Calculated properties

O vacancy near the amorphous Al2O3/amorphous SiO2 interface, z = 2.1 Å into amorphous Al2O3, with z = 0 at interface 1 by HSE06 (remark: one site in one model; shallow levels aren't counted; a lower structure may be missing) => preferred charge state for a Fermi level at the valence band top of amorphous Al2O3 2 e, stable charge state with the Fermi level at the conduction band minimum of a-Al2O3 0.00 e